{"formula": "amorphous-phase CaMgSi2O6", "case": "reaction Ca-O + H2O → Ca-OH + H-O of one molecule with one Ca-O bond, at one 2.27 Å bond picked as typical, with the attacked Ca bonded to 6 O, and the leaving O to 1 Si and 2 Ca at angles of 117° and 135° to the bond", "xc": "PBE0-D3(BJ) on r2SCAN+rVV10 geometries", "remark": "a learned potential made the glass", "calculated E_LUMO − E_HOMO at Γ for the starting cell without the molecule [eV]": 6.39, "calculated zone-center band gap of the supercell with the intact molecule next to the reaction site [eV]": 6.49}
{"formula": "anatase titania", "sg": "I4_1/amd", "case": "Zn_Ti, with the pure elements as reservoirs", "xc": "r2SCAN with HSE06 band edges", "remark": "not checked against measurements", "formation energy ΔEf with the Fermi level at the center of the bandgap [eV]": 7.68, "most stable charge state with the Fermi level at midgap [e]": -2}
{"formula": "defect complex of an oxygen vacancy and an added nitrogen atom near the a-HfO2/a-InGaZn4O7 heterointerface", "case": "0.6 Å into the amorphous InGaZn4O7 from interface 1", "xc": "HISS", "remark": "one site in one model; a nearby site is lower; a lower state of another sort isn't counted; includes a wider rearrangement of the stack; a lower structure may be missing; not checked against measurements", "dissociation energy for release of a free N atom, EF = E_CBM of a-InGaZn4O7 [eV]": 5.51}
{"formula": "clean (111) surface of copper", "case": "reaction Hf(NMe2)4 → Hf(NMe2)3* + NMe2* (Hf(NMe2)4 = tetrakis(dimethylamido)hafnium) at a full inhibitor layer of ethanol (bound by EtOH → C2H5O* + ½ H2; 4.7 per nm²), 1.48 nm² cell, gas at 10 Pa", "xc": "transition-state theory on r2SCAN+rVV10", "remark": "not checked against measurements; a product has no bond to the surface, and might desorb; from a constrained structure, not a true saddle; includes a rearrangement of the surface; the inhibitors move aside, over an unknown barrier; the product can fall back, so it assumes a further step that takes 1 s; with estimated vibrations", "log10(net TOF / s⁻¹) at 150 °C, without competing reactions": -14.6, "log10(net TOF / s⁻¹) at 250 °C, without competing reactions": -12.9, "log10(net TOF / s⁻¹) at 350 °C, without competing reactions": -12.3}
{"formula": "freestanding ZrO2 membrane with (111) faces and 5 cation layers, derived from the cubic Fm-3m polymorph", "case": "bare, held to its symmetry", "xc": "r2SCAN+rVV10", "remark": "not checked against measurements; keeps its phase only while its symmetry is held", "⟨q_Bader⟩ of cations in cation layer 1 (surface layer = 1, average of both faces) [e]": 2.69, "⟨q_Bader⟩ of cations in cation layer 2 (surface layer = 1, average of both faces) [e]": 2.72, "⟨q_Bader⟩ of cations in cation layer 3 (surface layer = 1, average of both faces) [e]": 2.72}
{"formula": "amorphous In-Ga-Zn oxide (In:Ga:Zn = 5:1:6)", "case": "O atom (neighbours Zn at 1.91 Å (which has 3 O), Ga at 2.00 Å (5 O), In at 2.20 Å (7 O), In at 2.55 Å (5 O); 2.71 Å from the defect) at an O vacancy holding one H (charge -1; as H on metal; the missing O was bonded to 3 In; nearest metals In at 1.9 Å, In at 2.2 Å, In at 2.4 Å, In at 2.5 Å and Ga at 3.6 Å)", "xc": "HSE06 on r2SCAN geometries", "remark": "such values missed their lab check; a learned potential made the glass; it may ionize in a larger cell; metals trap two of the electrons, and in HSE06 such forms are almost never as stable as charge +1; includes a lasting rearrangement of the glass", "C_Q (e²qQ/h) of ¹⁷O [MHz]": -2.13, "quadrupolar asymmetry parameter ηQ": 0.37}
{"formula": "Ga(NMe2)3 adsorbed on α-cristobalite SiO2(101) with 4.9 single silanols per nm²", "case": "coverage 0.61 per nm², intact", "xc": "rev-vdW-DF2//r2SCAN+rVV10", "remark": "the same calculation in r2SCAN+rVV10 missed its lab check; counts from the monomer, though the vapour can be largely dimers; at best metastable, as a reacted form is lower in r2SCAN+rVV10", "adsorption energy E_ads (negative = exothermic) [eV]": -1.26}
{"formula": "a shorted capacitor of polar (Pca21) HfO2 (001) between Hf(0001) electrodes", "case": "8 cation planes thick, hcp Hf strained to fit the film, abrupt single-domain model, polarization counted from cubic fluorite", "xc": "r2SCAN+rVV10", "remark": "not checked against measurements", "mean out-of-plane polar cation–anion displacement δz in the bulk crystal [Å]": 0.29}
{"formula": "aqueous conversion of [VO(H2O2)(O2)(H2O)3]⁺ (distorted pentagonal bipyramidal, singlet, ligand bound by 2 O and 1 OH, protonated at O and coordinated O) to [VO(H2O2)(O2)(H2O)2]⁺ (pentagonal pyramidal, singlet, ligand bound by 2 O and 1 OH, protonated at O and coordinated O)", "case": "balanced by liquid water; ligand, in any protonation state: peroxide", "xc": "PBE0-D3(BJ)/SMD//B3LYP-D4 with no outer waters", "remark": "not checked against measurements", "standard-state Gibbs free energy change (25 °C) [kJ mol⁻¹]": 6.0}
{"formula": "gaseous OsMe4", "case": "name: tetramethylosmium", "xc": "ωB97M-V//ωB97X-D3(BJ)", "remark": "not checked against measurements", "vertical ionization energy [eV]": 7.27, "adiabatic ionization energy [eV]": 7.18, "adiabatic electron affinity (AEA) [eV]": 0.32}
{"formula": "a-HfO2 (6.7 OH/nm²)", "case": "reaction O-H* + Ru(EtCp)(NC4H4) → O-Ru(EtCp)* + pyrrole (Ru(EtCp)(NC4H4) = (ethylcyclopentadienyl)(pyrrolyl)ruthenium), 1.19 nm² cell", "xc": "rev-vdW-DF2//r2SCAN+rVV10", "remark": "not checked against measurements; one patch of a glass that a learned potential made", "adsorbed-product state energy with respect to the isolated reactants [eV]": -0.10, "reaction energy from the separated reactants to the separated products [eV]": 0.50, "ΔEr for non-interacting reactants going to non-interacting products, with the surface annealed [eV]": 0.41, "desorption energy of the gaseous by-product [eV]": 0.60}
{"formula": "H-covered CoSi2(110) surface with Co/Si termination (atomic H adlayer)", "case": "1.21 nm² cell", "xc": "rev-vdW-DF2", "work function for an areal density of 9.9 adsorbates per nm² [eV]": 4.88, "average net Bader charge on each adsorbate at 9.9 nm^-2 [e]": -0.45, "work function for an areal density of 12.4 adsorbates per nm² [eV]": 4.86, "average net Bader charge on each adsorbate at 12.4 nm^-2 [e]": -0.48, "work function for an areal density of 14.8 adsorbates per nm² [eV]": 4.86, "average net Bader charge on each adsorbate at 14.8 nm^-2 [e]": -0.48}
{"formula": "amorphous phase of InGaZnO4 (270 K/ps quench)", "case": "Zn atom (bonded to 4 O; 3.03 Å from the defect) at interstitial H (charge +1; as a hydroxyl; nearest metals In at 2.4 Å, In at 2.6 Å, Zn at 2.8 Å, Zn at 2.8 Å and Ga at 2.8 Å)", "xc": "HSE06 on r2SCAN geometries", "remark": "such values missed their lab check; a learned potential made the glass", "⁶⁷Zn C_Q [MHz]": 25.2}
{"formula": "wurtzite AlN (0001) slab model (space group P63mc, 2 cation layers, no substrate)", "case": "2×2 cell, with 3 × (OH⁻ added on the positive face and H⁺ added on the negative face) per 33 Å² cell, faces named by its polarization as cut", "xc": "LDA on r2SCAN+rVV10 geometries", "remark": "not checked against measurements; the film left that phase as it relaxed, and what it became depends on the search; the phase may yet survive in DFT; rough, as the bare film leaves this phase", "ΔE per surface charge pair added by H2O uptake, vs. the bare slab (negative if favorable) [eV]": -2.514}
{"formula": "first transition state in the aqueous cleavage of the Al-O bond of Al(OH)2(H2O)-OSi(OH)3 (a cluster model of a silicate of Al) by HF with H3O⁺", "case": "3 further explicit waters, etchant at 1 mol/L, its parts already together, a path on which the metal first binds the new group; at this point: Al-F forms and H transfer", "xc": "B3LYP-D4/C-PCM", "d(Al–O) for the bond to the leaving group [Å]": 1.721, "imag. freq. (abs. value) [cm-1]": 79, "length of the partially formed Al-F bond [Å]": 2.506, "entering group–reaction centre–leaving group angle [degrees]": 83}
{"formula": "Rh(111) bearing 1.0 terrace Br per nm²", "case": "etch step *RhBr + *Br → RhBr2(g) (the Rh is an adatom, and takes Br from the terrace), 0.99 nm² cell", "xc": "RPBE//r2SCAN+rVV10", "remark": "not checked against measurements; its electronic state is in doubt; r2SCAN+rVV10's magnetism here may be an artefact; the saddle may be that of another motion", "activation energy barrier [eV]": 0.18, "Ea,rev (from the adsorbed products) [eV]": 0.41}
{"formula": "amorphous In-Ga oxide (In:Ga = 3:1)", "case": "O atom (bonded to 4 In; 2.91 Å from the defect) at interstitial H (charge -1; as a hydroxyl; nearest metals In at 2.6 Å, In at 2.6 Å, In at 2.6 Å, In at 2.8 Å and In at 3.1 Å)", "xc": "HSE06 on r2SCAN geometries", "remark": "such values missed their lab check; a learned potential made the glass; it may ionize in a larger cell; metals trap two of the electrons, and in HSE06 such forms are almost never as stable as charge +1; includes a lasting rearrangement of the glass", "C_Q (e²qQ/h) of ¹⁷O [MHz]": 2.65}
{"formula": "the second transition state in the aqueous cleavage of the Si-Si bond of Si(SiH3)(NH2)(OH)-SiH3 (a cluster model of silicon with nitrogen) by water", "case": "3 further explicit waters, in pure water, associative path; at this point: Si-Si breaks and H transfer", "xc": "B3LYP-D4/C-PCM", "Si–Si_LG distance (LG: leaving group) [Å]": 3.365, "imag. freq. (abs. value) [cm-1]": 80}
{"formula": "amorphous In-Ga-Zn-O (In:Ga:Zn = 3:1:2)", "case": "O atom (bonded to 3 In; 2.15 Å from the defect) at an O vacancy (charge +2; the missing O was bonded to 1 In and 2 Zn; nearest metals Zn at 2.2 Å, In at 2.6 Å, Zn at 2.9 Å, Zn at 3.2 Å and In at 3.2 Å)", "xc": "r2SCAN", "remark": "not checked against measurements; a learned potential made the glass; without the cell's charged background, about 0.2 eV higher per unit of positive charge; with the core hole its sign may differ", "O 1s XPS binding energy shift (initial-state approximation) referenced to the mean of all O sites in the defect-free film [eV]": -0.36, "initial-state O 1s core-level binding energy shift relative to the same atom in the defect-free structure [eV]": 0.27}
{"formula": "the gas-phase reaction HN(CH3)2 → CH3NCH2 + H2", "xc": "ωB97M-V//PBE0-D3(BJ)", "remark": "this method missed its lab check on main-group barriers", "Eyring activation enthalpy at 298 K (single step) [kJ mol⁻¹]": 427.1}
{"formula": "amorphous In-Ga-Zn oxide (In:Ga:Zn = 1:3:6)", "case": "Zn atom (bonded to 4 O; 3.31 Å from the defect) at an O vacancy (charge +2; the missing O was bonded to 1 In and 3 Zn; nearest metals Zn at 2.2 Å, In at 2.4 Å, Zn at 2.8 Å, Ga at 3.0 Å and Zn at 3.0 Å)", "xc": "r2SCAN", "remark": "such values missed their lab check; a learned potential made the glass", "⁶⁷Zn C_Q [MHz]": -22.6, "quadrupolar asymmetry parameter ηQ": 0.88}
{"formula": "bulk ZrF4 crystal", "sg": "C2/c", "case": "etch reaction ZrF4(s) + 3 NH3(g) → ZrF(NH2)3(g) + 3 HF(g)", "xc": "HSE06-D3(BJ)//r2SCAN+rVV10", "remark": "only r2SCAN+rVV10 has a lab check's verdict", "overall reaction energy per atom removed [eV]": 5.92}
{"formula": "gaseous (cyclopentadienyl)tris(dimethylamido)hafnium (HfCp(NMe2)3)", "case": "N atom (bonded to 2 C and Hf; one of 3 alike), isolated molecule", "xc": "r2SCAN on r2SCAN+rVV10 geometries", "Bader atomic charge q(N) in the electronic ground state [e]": -1.31, "Bader charge on core-ionised N, counting the hole's positive charge [e]": -1.20, "max–min spread in initial-state N 1s chemical shifts among like atoms [eV]": 0.27}
{"formula": "HNMe2 adsorbed on bare rutile SnO2(110)", "case": "coverage 0.78 per nm², intact", "xc": "rev-vdW-DF2//r2SCAN+rVV10", "remark": "depends on the slab's thickness", "adsorption energy E_ads (negative = exothermic) [eV]": -2.12}